Simulation summary

PBE run on NaCuCl2 (space group P4/mmm) finished: computed minimum direct band gap = 1.241 eV